{"compound": "AuAsP2Se7", "space_group": "C2", "system": "sheet, 2 layers", "method": "PBE+D3(BJ)", "remark": "doubtful", "CBM depth below vacuum [eV]": 4.23}
{"compound": "B1 AlN", "system": "indium replacing aluminum, 1 in 16", "method": "PBE", "remark": "doubtful: it includes the strain energy of another functional's geometry", "substitution energy [eV]": 5.22}